* first transition state in the aqueous cleavage of the Y-O bond of Y(OH)2(H2O)-OSi(OH)3 (a cluster model of a silicate of Y) by H2O2 (keeping its O-O bond), 3 further explicit waters, etchant at 1 mol/L, a path on which the metal first binds the new group; at this point: Y-O forms and H transfer: B3LYP-D4/C-PCM Y–O distance to the leaving group 2.264 Å, modulus of the imaginary frequency ω_i 860 1/cm, bond-forming Y–O distance 2.614 Å, angle of the bond being formed to the leaving-group bond 74 degrees